Calculated properties

Crystal & Symmetry & Theory & Calculated least direct gap [eV] & Calculated band gap with spin-orbit coupling [eV] \\
\hline
NiSnTaO6 & P42nm & hybrid DFT (HSE06) & 1.72 & 1.70 \\
TiC2N6H12F6 & C2/m, No. 12 & hybrid DFT (HSE06) & 4.39 & 4.39 \\